Relaxed structures from a DFT study of a Ga vacancy near the interface of Al2O3 on As-terminated In0.5Ga0.5As(001)

They can include metastable forms and reference structures, such as a clean host or a free molecule. Learned potentials proposed many of the starting structures, and made any amorphous part.

A periodic cell (Al58As56Ga23H4In24O81, charge -1), relaxed in r2SCAN:
246
Lattice="11.849 0 0 0 11.7451 0 -0.5169 -0.4714 31.2563" pbc="T T T"
As 0.941 0.757 0.218
As 7.936 2.069 0.245
As 4.114 4.671 0.195
As 8.106 7.731 0.246
As 10.63 4.81 0.394
H 5.221 5.693 0.408
As 0.65 6.483 0.504
As 3.464 9.353 0.631
As 9.589 9.688 0.644
In 11.79 2.749 1.586
In 5.773 8.697 1.576
Ga 2.642 11.465 1.609
In 5.706 2.908 1.71
Ga 8.515 -0.01 1.762
Ga 2.6 5.681 1.909
Ga 8.982 5.917 1.851
In 11.67 8.591 1.909
As 4.089 1.28 3.04
As 10.078 1.369 3.118
As 7.368 4.401 3.119
As 4.163 7.154 3.179
As 7.245 10.148 3.216
As 1.393 4.106 3.328
As 1.38 10.132 3.297
As 10.103 7.257 3.517
Ga 8.68 2.812 4.588
Ga 2.835 2.715 4.716
In 5.675 5.674 4.716
Ga 2.788 8.625 4.659
In 5.639 11.618 4.668
In 11.594 11.621 4.695
In 11.675 5.629 4.818
Ga 8.63 8.72 4.795
As 7.31 1.339 6.072
As 1.423 1.275 6.157
As 4.14 4.188 6.207
As 9.993 4.187 6.196
As 1.428 7.201 6.158
As 7.252 7.19 6.174
As 4.112 10.084 6.154
As 10.037 10.163 6.206
Ga 8.65 -0.113 7.594
Ga 2.652 5.654 7.633
Ga 8.619 5.709 7.631
In 11.648 8.641 7.65
Ga 2.87 11.625 7.644
In 5.68 2.636 7.679
In -0.075 2.866 7.653
In 5.683 8.631 7.696
As 10.041 1.393 9.029
As 7.263 4.204 9.102
As 4.05 7.118 9.104
As 10.01 7.163 9.091
As 1.478 10.114 9.124
As 7.327 10.137 9.081
As 4.012 1.361 9.191
As 1.538 4.172 9.185
In 11.406 11.363 10.31
In 11.656 5.625 10.446
In 5.689 -0.131 10.483
Ga 8.589 8.59 10.543
Ga 8.692 2.814 10.582
In 5.47 5.475 10.572
Ga 2.765 8.574 10.65
As 2.085 2.006 11.779
As 7.302 1.37 12.005
As 1.323 7.097 12.034
As 7.169 7.061 11.968
As 4.183 10.083 12.007
As 10.124 4.178 12.05
As 9.992 10.087 12.062
As 3.824 3.939 12.228
Ga 2.862 0.061 13.222
Ga 8.667 5.68 13.365
Ga 8.738 0.005 13.465
In 0.063 2.743 13.465
In -0.157 8.664 13.506
In 5.782 2.798 13.627
Ga 2.598 5.614 13.588
In 5.743 8.615 13.557
As 1.461 10.357 14.715
As 9.964 7.138 14.842
As 4.199 1.199 14.912
As 4.005 7.098 14.934
As 7.425 10.239 14.86
As 10.212 1.37 15.035
As 7.327 4.422 15.05
As 1.346 4.22 15.255
Ga 2.851 8.913 16.196
Ga 8.794 8.77 16.285
Ga 8.747 2.914 16.389
In 5.7 11.483 16.418
Ga 2.794 2.492 16.468
In 11.494 5.807 16.5
In -0.083 -0.222 16.558
In 5.523 5.708 16.588
As 0.757 8.022 17.442
As 6.594 7.963 17.509
H 8.525 0.328 17.736
As 7.405 1.349 17.744
As 2.11 0.545 17.816
As 4.586 3.486 17.813
As 10.641 9.488 17.886
As 4.659 9.568 17.873
As 9.975 4.523 18.256
H 1.13 7.762 18.89
Al 3.005 3.987 19.443
O 9.631 -0.231 19.761
O 1.406 4.699 19.752
O 6.884 5.918 19.837
Al -0.17 3.78 19.86
Al 6.924 7.865 19.902
O 0.006 1.992 19.976
Al 8.639 5.727 19.975
Al 1.575 1.079 20.092
Al 7.495 1.763 20.168
O 6.948 9.639 20.183
O 4.541 0.399 20.303
O 8.78 7.506 20.405
Al 10.42 1.07 20.509
O 9.153 2.352 20.533
Al 8.344 10.687 20.517
O 3.822 5.198 20.564
Al 5.636 10.857 20.608
Al 4.524 2.027 20.702
O 2.739 2.533 20.672
O 6.145 2.825 20.697
O 7.143 0.193 20.941
Al 5.479 5.775 20.883
Al 2.132 5.875 21.041
O 5.461 7.542 21.09
O 1.143 -0.082 21.308
O 2.637 7.554 21.405
O 11.152 3.895 21.593
O 8.748 4.98 21.609
O 0.39 6.42 21.602
Al 9.853 8.266 21.66
O -0.3 8.922 21.848
O 9.131 9.889 21.889
Al 9.348 3.348 22.022
Al 4.15 8.35 22.003
O 4.74 10.069 22.003
O 10.508 0.758 22.291
O 6.247 5.154 22.411
Al 1.087 7.882 22.39
Al 0.657 10.43 22.382
O 4.437 2.69 22.471
Al 6.198 3.349 22.452
O 1.995 4.789 22.496
Al 0.195 5.014 22.629
O 7.815 2.578 22.661
Al 2.723 3.21 22.693
Al 7.933 5.922 22.921
O 9.301 7.183 22.991
O 1.941 9.425 23.037
Al 9.745 10.876 23.221
Al 11.427 1.867 23.337
O 1.252 2.447 23.294
Al 4.804 11.003 23.569
O 5.901 0.767 23.745
O 10.118 3.024 23.682
O 4.113 7.743 23.709
O 11.416 10.745 23.831
O 8.479 0.043 24.016
Al 7.481 1.502 24.021
O 3.542 0.539 24.105
O 1.247 7.319 24.087
O 7.102 7.088 24.222
O 6.124 3.169 24.308
O -0.397 5.195 24.316
Al 4.645 1.967 24.422
O 8.322 4.878 24.389
O 6.143 10.026 24.361
O 9.068 9.457 24.534
O 3.238 3.315 24.598
Al 8.822 7.735 24.625
Al 2.594 8.588 24.56
Al 5.405 7.203 24.774
O 3.778 9.991 24.841
Al 9.969 4.317 24.907
O -0.009 1.418 25.011
Al 7.723 10.464 24.957
Al 6.688 4.639 25.106
Al 1.548 2.414 25.192
O 5.128 5.498 25.259
Al 0.835 6.096 25.316
Al -0.118 -0.266 25.405
Al 3.032 -0.275 25.663
O 7.903 1.679 25.815
Al 3.614 4.628 25.795
O 2.496 5.919 25.932
O 1.371 10.756 25.933
O 9.584 6.977 25.957
Al 5.327 9.865 25.983
O 0.997 3.711 26.222
O 2.47 1.323 26.273
O 4.949 1.987 26.254
O 5.334 8.107 26.306
O 2.255 8.453 26.32
O 10.33 0.057 26.485
O 9.869 3.47 26.453
Al 9.532 1.682 26.608
O 7.117 10.267 26.591
Al 6.56 2.339 26.773
O 6.824 4.103 26.753
O 0.313 6.724 26.894
O 4.425 11.129 26.871
Al 10.603 7.558 27.241
O 11.159 9.26 27.261
Al 1.154 9.569 27.34
O 3.522 3.871 27.442
Al 3.51 2.05 27.53
Al 2.158 6.992 27.474
Al 1.116 3.675 27.964
Al 5.216 7.631 28.041
Al 10.636 10.832 27.992
O 3.847 6.537 28.247
Al 9.703 3.717 28.316
Al 6.765 4.86 28.346
Al 7.701 10.026 28.256
O 9.385 1.943 28.378
O 6.903 2.035 28.438
O 6.601 6.595 28.408
O 8.421 8.473 28.362
O 0.478 11.141 28.368
O 1.86 2.146 28.604
Al 4.758 11.23 28.639
O 11.368 4.114 28.676
O 1.693 5.311 28.69
O 1.783 8.455 28.658
O 9.057 11.124 28.717
O 8.474 4.926 28.754
O 10.358 6.765 28.831
O 4.711 9.17 28.772
O 4.462 1.35 28.893
Al 3.63 4.899 28.976
O 6.553 11.179 29.005
Al 8.453 6.87 29.096
Al 8.002 0.814 29.217
O 5.431 4.114 29.214
O 2.983 11.048 29.175
Al 1.562 0.474 29.347
Al -0.074 5.738 29.357
Al 3.069 9.285 29.586
Al 5.669 2.369 29.715
H 9.513 9.424 30.476

A periodic cell (Al58As56Ga23H4In24O81, charge -2, net moment 1 μB), relaxed in r2SCAN:
246
Lattice="11.849 0 0 0 11.7451 0 -0.5169 -0.4714 31.2563" pbc="T T T"
As 4.024 4.613 0.079
As 1.029 0.612 0.28
As 8.217 7.605 0.301
As 8.529 1.725 0.434
As 10.679 4.635 0.435
H 5.241 5.469 0.377
As 0.677 6.335 0.526
As 3.588 9.277 0.629
As 9.763 9.51 0.676
In 6.102 2.582 1.347
In -0.017 2.576 1.648
In 5.895 8.584 1.587
Ga 2.808 11.395 1.657
Ga 2.669 5.558 1.884
Ga 9.074 5.753 1.913
In -0.022 8.46 1.932
Ga 8.826 11.523 1.87
As 4.317 1.249 2.957
As 7.453 4.179 3.061
As 4.286 6.978 3.169
As 7.378 10.036 3.238
As 10.297 1.187 3.327
As 1.519 3.959 3.333
As 1.539 9.999 3.33
As 10.235 7.134 3.53
Ga 8.799 2.689 4.614
In 5.766 11.555 4.639
Ga 3.016 2.601 4.709
In 5.806 5.457 4.698
Ga 2.946 8.464 4.654
In -0.025 5.501 4.801
Ga 8.749 8.61 4.773
In 0.011 11.48 4.861
As 7.387 1.284 6.109
As 7.382 7.046 6.114
As 4.226 9.987 6.092
As 10.141 4.104 6.211
As 1.558 7.044 6.192
As 10.139 10.046 6.213
As 1.729 1.144 6.302
As 4.324 3.978 6.331
In -0.036 2.61 7.608
Ga 2.934 5.591 7.632
Ga 8.763 5.658 7.609
In -0.112 8.524 7.623
In 5.853 8.572 7.568
Ga 8.728 11.538 7.563
Ga 3.115 11.395 7.846
In 5.846 2.458 7.956
As 7.274 10.204 9.046
As 10.074 1.283 9.054
As 1.436 4.234 9.15
As 7.396 4.255 9.093
As 4.177 7.171 9.07
As 10.039 7.183 9.09
As 1.425 10.036 9.078
In 5.221 0.182 9.616
As 2.903 2.761 10.537
Ga 8.697 2.758 10.545
In 5.745 5.706 10.522
Ga 8.659 8.756 10.514
In -0.154 11.578 10.48
In 11.598 5.715 10.585
Ga 2.801 8.644 10.556
As 4.259 10.292 11.714
As 7.193 1.252 11.773
As 1.356 1.459 11.997
As 1.361 7.196 12.003
As 7.291 7.252 11.981
As 10.072 10.202 12.021
As 10.037 4.209 12.051
As 4.084 4.301 12.105
Ga 2.851 -0.119 13.21
Ga 8.671 0.058 13.347
In 5.855 2.766 13.428
Ga 8.636 5.745 13.386
In 5.731 8.826 13.406
Ga 2.621 5.745 13.522
In -0.203 8.696 13.482
In -0.204 2.874 13.63
As 1.438 10.322 14.745
As 4.139 1.291 14.755
As 4.031 7.248 14.834
As 7.415 10.321 14.833
As 9.959 7.168 14.856
As 7.277 4.429 14.995
As 10.073 1.373 15.096
As 1.38 4.293 15.175
Ga 2.851 8.934 16.224
In 5.627 -0.175 16.315
Ga 8.768 8.829 16.266
Ga 2.799 2.555 16.399
Ga 8.669 2.966 16.421
In -0.099 -0.169 16.546
In 5.506 5.805 16.479
In 11.502 5.835 16.495
As 0.748 8.045 17.46
As 6.582 8.022 17.501
H 8.398 0.379 17.728
As 7.289 1.416 17.744
As 4.546 3.616 17.729
As 2.095 0.629 17.774
As 4.67 9.654 17.85
As 10.631 9.531 17.872
As 9.954 4.566 18.257
H 1.085 7.782 18.916
Al 2.985 4.006 19.42
O 9.581 -0.192 19.745
O 1.381 4.717 19.748
O 6.863 5.943 19.831
Al -0.198 3.806 19.859
Al 6.897 7.888 19.898
O -0.036 2.017 19.961
Al 8.618 5.76 19.992
Al 1.544 1.113 20.066
Al 7.431 1.792 20.167
O 6.919 9.659 20.191
O 4.487 0.405 20.328
O 8.751 7.539 20.41
Al 10.371 1.107 20.499
O 9.093 2.385 20.531
Al 8.305 10.72 20.515
O 2.722 2.55 20.616
O 3.796 5.214 20.556
Al 5.596 10.867 20.606
O 6.075 2.84 20.712
Al 4.467 2.019 20.768
O 7.095 0.217 20.932
Al 5.453 5.792 20.872
Al 2.106 5.894 21.031
O 5.427 7.561 21.075
O 1.107 -0.056 21.281
O 2.609 7.576 21.392
O 11.116 3.915 21.591
O 8.713 5.011 21.629
O 0.359 6.446 21.581
Al 9.813 8.304 21.672
O -0.336 8.951 21.83
O 9.098 9.935 21.89
Al 9.299 3.368 22.031
Al 4.122 8.365 22.004
O 4.715 10.082 22.012
O 10.469 0.799 22.28
O 6.206 5.176 22.405
Al 1.055 7.914 22.366
Al 0.616 10.463 22.368
O 4.381 2.721 22.492
Al 6.152 3.375 22.467
O 1.961 4.831 22.502
Al 0.152 5.049 22.62
O 7.77 2.603 22.68
Al 2.697 3.275 22.769
Al 7.888 5.948 22.948
O 9.266 7.218 23
O 1.905 9.457 23.02
Al 9.692 10.921 23.235
Al 11.392 1.902 23.33
O 1.217 2.492 23.297
Al 4.771 11.028 23.578
O 10.078 3.051 23.684
O 4.079 7.751 23.706
O 5.857 0.799 23.757
O 11.372 10.773 23.819
O 8.448 0.111 24.051
O 3.509 0.566 24.119
Al 7.416 1.558 24.077
O 1.207 7.352 24.059
O 7.062 7.137 24.196
O 6.088 3.182 24.317
O 11.4 5.231 24.302
O 8.272 4.901 24.42
O 6.114 10.077 24.376
Al 4.613 1.985 24.476
O 9.021 9.512 24.526
O 3.208 3.348 24.621
Al 8.771 7.789 24.626
Al 2.554 8.613 24.553
Al 5.373 7.206 24.771
O 3.74 10.01 24.834
Al 9.933 4.333 24.919
O -0.038 1.427 24.988
Al 7.686 10.521 24.988
Al 1.491 2.432 25.202
Al 6.662 4.606 25.173
O 5.117 5.502 25.293
Al 0.789 6.137 25.289
Al -0.162 -0.247 25.403
Al 2.992 -0.257 25.667
Al 3.573 4.663 25.822
O 7.797 1.665 25.908
O 2.449 5.95 25.897
O 1.33 10.782 25.93
O 9.512 7.038 25.971
Al 5.293 9.881 25.991
O 0.926 3.733 26.208
O 2.429 1.348 26.265
O 4.915 2.039 26.305
O 5.306 8.121 26.288
O 2.209 8.485 26.31
O 10.291 0.09 26.484
O 9.814 3.474 26.455
Al 9.456 1.691 26.639
O 7.078 10.268 26.613
O 6.812 4.077 26.813
O 0.26 6.777 26.843
O 4.393 11.159 26.859
Al 6.502 2.322 26.961
Al 10.562 7.589 27.244
O 11.12 9.292 27.259
Al 1.116 9.601 27.35
Al 3.425 2.084 27.547
O 3.399 3.903 27.454
Al 2.098 7.021 27.462
Al 1.083 3.714 27.95
Al 5.189 7.649 28.024
Al 10.595 10.857 27.997
O 3.799 6.581 28.194
Al 9.663 3.729 28.344
Al 7.66 10.05 28.285
O 9.307 1.968 28.389
Al 6.734 4.892 28.381
O 6.576 6.628 28.409
O 8.387 8.499 28.41
O 0.438 11.171 28.367
O 1.783 2.158 28.602
O 1.618 5.393 28.641
Al 4.716 11.262 28.636
O 6.82 2.102 28.672
O 11.331 4.134 28.667
O 1.748 8.483 28.656
O 4.694 9.196 28.736
O 9.018 11.141 28.705
O 8.448 4.953 28.78
O 10.346 6.787 28.837
O 4.383 1.374 28.875
Al 3.562 4.98 28.985
O 6.507 11.22 29.016
Al 8.437 6.889 29.128
O 5.333 4.204 29.159
O 2.951 11.043 29.17
Al 7.973 0.817 29.321
Al 1.531 0.475 29.374
Al -0.107 5.746 29.384
Al 3.062 9.281 29.585
Al 5.423 2.492 29.823
H 9.613 9.331 30.501

A periodic cell (Al58As56Ga23H4In24O81, charge +1), relaxed in HSE06:
246
Lattice="11.849 0 0 0 11.7451 0 -0.5169 -0.4714 31.2563" pbc="T T T"
As 0.93 0.674 0.237
As 4.141 4.652 0.211
As 7.952 2.034 0.261
As 8.12 7.69 0.287
As 10.63 4.75 0.405
H 5.244 5.672 0.441
As 0.635 6.42 0.507
As 3.454 9.268 0.635
As 9.593 9.638 0.676
In 11.793 2.684 1.575
In 5.782 8.662 1.559
Ga 2.645 11.388 1.613
In 5.704 2.858 1.692
Ga 8.504 11.689 1.758
Ga 2.607 5.646 1.9
Ga 9 5.86 1.873
In 11.677 8.524 1.901
As 4.107 1.209 3.041
As 10.066 1.321 3.122
As 7.363 4.341 3.12
As 4.176 7.12 3.183
As 7.236 10.102 3.225
As 1.399 4.047 3.307
As 1.389 10.037 3.317
As 10.129 7.203 3.54
Ga 8.662 2.76 4.587
In 11.559 11.522 4.642
Ga 2.841 2.649 4.671
In 5.699 5.649 4.694
Ga 2.802 8.542 4.701
In 5.63 11.547 4.684
In 11.714 5.564 4.803
Ga 8.627 8.671 4.782
As 1.4 1.192 6.093
As 7.281 1.286 6.097
As 4.159 4.133 6.173
As 9.995 4.162 6.178
As 1.463 7.077 6.223
As 7.257 7.147 6.189
As 4.141 9.999 6.218
As 10.029 10.1 6.208
In 11.623 2.635 7.54
Ga 8.636 5.68 7.633
In 11.65 8.566 7.608
Ga 2.697 11.458 7.584
Ga 8.629 11.568 7.586
In 5.763 2.739 7.662
Ga 2.836 5.614 7.672
In 5.682 8.498 7.777
As 10.032 1.239 9.044
As 1.359 4.117 9.047
As 4.066 1.224 9.056
As 10.038 7.135 9.094
As 1.411 10.002 9.103
As 7.284 10.119 9.087
As 7.278 4.25 9.155
As 4.193 6.902 9.309
As 2.866 2.817 10.535
Ga 8.707 2.752 10.474
In 11.639 11.522 10.476
In 5.758 -0.139 10.609
In 11.595 5.608 10.557
Ga 2.828 8.548 10.558
Ga 8.67 8.663 10.551
In 5.646 5.312 11.007
As 1.354 1.376 11.874
As 7.321 1.444 12.012
As 10.005 4.194 12.041
As 1.323 7.146 11.98
As 7.275 7.188 11.981
As 4.175 10.062 11.985
As 10.046 10.169 12.021
In 5.749 3.252 13.196
Ga 2.843 -0.06 13.262
Ga 8.659 5.777 13.431
Ga 8.748 0.031 13.459
In -0.181 2.842 13.534
In -0.203 8.713 13.5
In 5.803 8.689 13.541
Ga 2.353 6.02 13.846
As 4.194 1.512 14.58
As 1.44 10.332 14.745
As 9.981 7.208 14.883
As 7.412 10.329 14.864
As 7.308 4.472 15.032
As 4.063 7.228 14.971
As 10.139 1.386 15.101
As 1.3 4.267 15.186
In 5.628 -0.019 16.225
Ga 8.779 8.855 16.313
Ga 2.864 9.006 16.268
Ga 2.846 2.576 16.365
Ga 8.689 2.974 16.433
In 11.471 5.871 16.548
In -0.069 -0.17 16.558
In 5.555 5.781 16.588
As 0.767 8.07 17.465
As 6.568 8.075 17.492
H 8.407 0.354 17.697
As 2.158 0.617 17.706
As 7.322 1.417 17.746
As 4.589 3.588 17.722
As 4.707 9.776 17.779
As 10.663 9.555 17.89
As 9.988 4.529 18.261
H 1.113 7.814 18.916
Al 3.03 3.98 19.43
O 9.606 -0.192 19.727
O 1.427 4.693 19.749
O 6.886 5.949 19.808
O 0.014 1.986 19.926
Al -0.14 3.775 19.869
Al 6.919 7.889 19.898
Al 1.593 1.076 20.028
Al 8.639 5.754 19.982
Al 7.47 1.782 20.196
O 6.948 9.658 20.188
O 4.529 0.366 20.328
O 8.783 7.528 20.389
Al 10.417 1.09 20.49
O 9.141 2.374 20.515
O 2.774 2.499 20.549
Al 8.346 10.71 20.507
O 3.838 5.19 20.552
O 6.084 2.809 20.712
Al 5.65 10.861 20.652
Al 4.49 1.972 20.789
O 7.143 0.204 20.947
Al 5.486 5.786 20.868
Al 2.149 5.861 21.044
O 5.456 7.552 21.074
O 1.144 -0.108 21.222
O 2.647 7.542 21.403
O 11.169 3.881 21.594
O 8.753 4.992 21.604
O 0.407 6.406 21.6
Al 9.847 8.278 21.66
O -0.298 8.91 21.829
O 9.149 9.912 21.864
Al 9.346 3.353 22.016
Al 4.15 8.346 22.015
O 4.754 10.061 22.027
O 10.522 0.786 22.267
Al 0.661 10.429 22.336
O 6.25 5.156 22.391
Al 1.093 7.878 22.379
O 4.395 2.689 22.5
Al 6.178 3.355 22.46
O 2.006 4.794 22.51
O 7.8 2.584 22.64
Al 0.203 5.012 22.637
Al 2.736 3.261 22.844
Al 7.929 5.919 22.929
O 9.278 7.195 22.981
O 1.942 9.425 23.013
Al 9.745 10.876 23.216
Al 11.428 1.881 23.334
O 1.26 2.456 23.331
Al 4.805 10.999 23.591
O 5.902 0.776 23.734
O 10.113 3.033 23.673
O 4.113 7.74 23.716
O 11.423 10.756 23.795
O 8.484 0.05 24.009
Al 7.483 1.508 24.01
O 3.555 0.532 24.135
O 1.244 7.33 24.081
O 7.095 7.074 24.233
O 6.119 3.175 24.308
O -0.386 5.191 24.327
O 8.321 4.876 24.392
O 6.143 10.044 24.384
Al 4.656 1.951 24.456
O 9.06 9.465 24.509
O 3.244 3.316 24.648
Al 8.814 7.743 24.62
Al 2.587 8.595 24.553
Al 5.398 7.197 24.787
Al 9.97 4.314 24.908
O 3.777 9.982 24.85
O -0.024 1.405 25.004
Al 7.728 10.476 24.963
Al 6.685 4.643 25.116
Al 1.525 2.383 25.239
O 5.12 5.494 25.275
Al 0.822 6.133 25.321
Al -0.122 -0.282 25.387
Al 3.034 -0.292 25.681
O 7.904 1.677 25.808
Al 3.611 4.632 25.838
O 2.471 5.903 25.945
O 1.364 10.744 25.928
O 9.59 7.004 25.951
Al 5.336 9.855 25.999
O 2.473 1.301 26.297
O 4.958 1.975 26.271
O 0.991 3.664 26.27
O 5.337 8.098 26.32
O 2.238 8.441 26.309
O 10.338 0.049 26.483
O 9.866 3.463 26.45
Al 9.536 1.674 26.601
O 7.133 10.249 26.598
Al 6.57 2.336 26.777
O 6.821 4.099 26.76
O 0.307 6.722 26.916
O 4.425 11.107 26.888
Al 10.592 7.56 27.255
O 11.158 9.257 27.273
Al 1.148 9.556 27.338
O 3.526 3.855 27.467
Al 2.158 6.991 27.474
Al 3.513 2.035 27.55
Al 1.117 3.644 28.001
Al 10.649 10.834 27.992
Al 5.217 7.615 28.052
O 3.843 6.521 28.25
Al 9.701 3.705 28.311
Al 7.714 10.012 28.261
O 9.386 1.93 28.369
O 6.914 2.027 28.442
Al 6.764 4.846 28.36
O 6.598 6.58 28.435
O 8.421 8.457 28.392
O 0.492 11.127 28.375
O 1.873 2.121 28.64
O 11.362 4.096 28.692
O 1.693 5.283 28.717
O 1.796 8.451 28.651
O 9.07 11.111 28.722
Al 4.769 11.212 28.651
O 8.473 4.911 28.763
O 10.353 6.75 28.839
O 4.722 9.152 28.792
O 4.473 1.331 28.904
Al 3.623 4.888 28.987
O 6.567 11.167 29.008
Al 8.449 6.85 29.107
Al 8.009 0.796 29.207
O 5.438 4.097 29.234
O 3.005 11.032 29.216
Al -0.073 5.725 29.341
Al 1.575 0.445 29.367
Al 3.079 9.266 29.591
Al 5.679 2.351 29.709
H 9.489 9.389 30.504

A periodic cell (Al58As56Ga23H4In24O81, net moment 1 μB), relaxed in HSE06:
246
Lattice="11.849 0 0 0 11.7451 0 -0.5169 -0.4714 31.2563" pbc="T T T"
As 0.944 0.692 0.236
As 7.947 2.042 0.246
As 4.15 4.662 0.202
As 8.124 7.697 0.286
As 10.64 4.763 0.402
H 5.255 5.683 0.424
As 0.646 6.433 0.504
As 3.462 9.283 0.632
As 9.599 9.645 0.673
In 11.801 2.697 1.58
In 5.785 8.672 1.569
Ga 2.655 11.402 1.618
In 5.712 2.872 1.696
Ga 8.511 11.7 1.758
Ga 2.621 5.657 1.898
Ga 9.009 5.871 1.874
In 11.686 8.536 1.906
As 4.118 1.22 3.046
As 10.075 1.331 3.122
As 7.374 4.354 3.124
As 4.186 7.13 3.189
As 7.246 10.114 3.227
As 1.414 4.06 3.306
As 1.399 10.052 3.322
As 10.14 7.212 3.543
Ga 8.676 2.771 4.599
Ga 2.852 2.663 4.683
In 5.713 5.662 4.708
Ga 2.812 8.555 4.714
In 11.572 11.538 4.657
In 5.643 11.56 4.696
In 11.732 5.578 4.812
Ga 8.64 8.683 4.791
As 1.412 1.21 6.107
As 7.294 1.3 6.105
As 4.173 4.142 6.182
As 10.018 4.171 6.182
As 1.473 7.092 6.235
As 7.271 7.162 6.199
As 4.154 10.013 6.226
As 10.04 10.113 6.216
In 11.642 2.654 7.573
Ga 8.659 5.691 7.642
In 11.659 8.582 7.633
Ga 2.714 11.476 7.603
Ga 8.642 11.582 7.604
In 5.776 2.748 7.685
Ga 2.849 5.624 7.69
In 5.695 8.512 7.798
As 4.079 1.237 9.078
As 10.044 1.251 9.065
As 1.371 4.144 9.077
As 10.046 7.148 9.11
As 1.422 10.022 9.115
As 7.297 10.136 9.104
As 7.305 4.265 9.156
As 4.201 6.921 9.318
Ga 8.724 2.774 10.503
In 11.651 11.535 10.506
In 5.765 -0.133 10.642
As 2.885 2.847 10.566
In 11.638 5.676 10.602
Ga 2.802 8.539 10.588
Ga 8.683 8.682 10.578
In 5.662 5.325 11.008
As 1.369 1.395 11.895
As 7.315 1.474 12.033
As 7.28 7.204 11.996
As 4.186 10.052 12.002
As 10.042 4.212 12.055
As 1.387 7.132 12.051
As 10.069 10.172 12.052
In 5.704 3.292 13.214
Ga 2.858 -0.059 13.274
Ga 8.673 5.787 13.434
Ga 8.747 0.04 13.469
Ga 2.729 5.622 13.549
In -0.155 8.691 13.518
In -0.146 2.866 13.582
In 5.778 8.649 13.599
As 4.187 1.519 14.609
As 1.457 10.342 14.773
As 9.999 7.208 14.896
As 7.414 10.32 14.865
As 7.302 4.492 15.036
As 4.004 7.191 14.954
As 10.146 1.392 15.106
As 1.355 4.292 15.193
In 5.633 -0.026 16.224
Ga 8.792 8.858 16.319
Ga 2.876 8.974 16.275
Ga 2.801 2.591 16.376
Ga 8.696 2.991 16.421
In 11.515 5.851 16.532
In -0.059 -0.16 16.577
In 5.531 5.807 16.575
As 0.768 8.067 17.474
As 6.58 8.076 17.507
H 8.419 0.366 17.684
As 2.169 0.628 17.744
As 7.331 1.425 17.724
As 4.578 3.577 17.741
As 4.728 9.779 17.805
As 10.67 9.558 17.901
As 9.983 4.548 18.258
H 1.113 7.813 18.928
Al 3.016 3.984 19.434
O 9.585 -0.197 19.735
O 1.414 4.691 19.753
O 6.882 5.943 19.819
O 0.004 1.982 19.942
Al -0.16 3.773 19.859
Al 6.915 7.881 19.903
Al 8.636 5.747 19.979
Al 1.587 1.078 20.057
Al 7.468 1.779 20.161
O 6.937 9.644 20.208
O 4.488 0.385 20.33
O 8.777 7.521 20.398
Al 10.404 1.083 20.488
O 9.134 2.367 20.515
Al 8.319 10.709 20.513
O 3.827 5.19 20.562
Al 5.605 10.85 20.587
O 2.751 2.532 20.653
O 6.102 2.822 20.701
Al 4.504 1.997 20.763
O 7.104 0.206 20.908
Al 5.48 5.779 20.87
Al 2.136 5.862 21.046
O 5.447 7.543 21.079
O 1.134 -0.106 21.246
O 2.634 7.543 21.405
O 11.158 3.878 21.591
O 8.749 4.988 21.606
O 0.396 6.405 21.604
Al 9.834 8.281 21.66
O -0.31 8.909 21.839
O 9.136 9.915 21.869
Al 9.341 3.349 22.011
Al 4.142 8.345 22.006
O 4.731 10.062 22.003
O 10.507 0.774 22.268
Al 0.65 10.424 22.347
O 6.249 5.154 22.397
Al 1.081 7.874 22.383
O 4.425 2.682 22.497
Al 6.189 3.353 22.455
O 1.997 4.784 22.502
O 7.803 2.578 22.645
Al 0.198 5.002 22.63
Al 2.721 3.217 22.725
Al 7.929 5.918 22.924
O 9.272 7.196 22.984
O 1.928 9.421 23.021
Al 9.74 10.886 23.211
Al 11.424 1.874 23.322
O 1.253 2.443 23.297
Al 4.8 10.998 23.567
O 5.899 0.767 23.744
O 10.111 3.024 23.669
O 4.106 7.74 23.711
O 11.414 10.757 23.804
O 8.475 0.048 24.009
Al 7.475 1.508 24.013
O 3.547 0.53 24.112
O 1.24 7.32 24.083
O 7.089 7.065 24.239
O 6.127 3.17 24.309
O -0.393 5.187 24.32
Al 4.644 1.958 24.429
O 8.323 4.876 24.388
O 6.133 10.029 24.364
Al 2.582 8.589 24.549
O 9.052 9.461 24.513
O 3.231 3.307 24.608
Al 8.808 7.74 24.623
Al 5.389 7.193 24.779
O 3.77 9.984 24.839
Al 9.968 4.306 24.898
Al 7.714 10.468 24.947
O -0.015 1.415 24.994
Al 6.683 4.649 25.102
Al 1.543 2.398 25.198
O 5.112 5.488 25.26
Al 0.826 6.111 25.316
Al -0.118 -0.268 25.386
Al 3.03 -0.286 25.662
O 7.902 1.677 25.808
Al 3.598 4.618 25.804
O 2.479 5.909 25.937
O 1.362 10.75 25.928
O 9.584 7.005 25.956
Al 5.323 9.854 25.98
O 1.001 3.681 26.239
O 2.469 1.308 26.275
O 4.949 1.982 26.255
O 5.327 8.097 26.311
O 2.237 8.446 26.307
O 9.867 3.463 26.445
O 10.342 0.059 26.48
Al 9.531 1.677 26.599
O 7.118 10.248 26.584
O 6.821 4.108 26.749
Al 6.56 2.345 26.76
O 0.31 6.717 26.907
O 4.419 11.111 26.873
Al 10.6 7.557 27.247
O 11.157 9.256 27.27
Al 1.148 9.561 27.334
O 3.517 3.857 27.447
Al 3.509 2.037 27.529
Al 2.159 6.994 27.464
Al 1.12 3.651 27.974
Al 5.214 7.618 28.044
Al 10.644 10.834 27.984
O 3.841 6.527 28.247
Al 7.703 10.018 28.247
Al 9.7 3.71 28.303
Al 6.763 4.85 28.348
O 9.382 1.936 28.367
O 6.907 2.032 28.425
O 6.595 6.583 28.429
O 8.409 8.465 28.394
O 0.485 11.129 28.374
O 1.865 2.124 28.619
O 1.794 8.453 28.647
Al 4.762 11.217 28.635
O 11.364 4.099 28.674
O 1.694 5.283 28.706
O 9.061 11.116 28.705
O 8.471 4.915 28.757
O 10.354 6.753 28.833
O 4.719 9.157 28.782
O 4.465 1.336 28.889
Al 3.621 4.888 28.971
O 6.559 11.174 28.995
Al 8.448 6.857 29.103
Al 8.002 0.803 29.195
O 5.432 4.099 29.216
O 3 11.035 29.202
Al -0.073 5.723 29.339
Al 1.572 0.452 29.356
Al 3.078 9.27 29.585
Al 5.673 2.354 29.696
H 9.496 9.393 30.5
